DFT results

At the r²SCAN level, BGa₃P₄ in Amm2 shows a mean distance from B to its 4 nearest neighbours of 2.097 Å.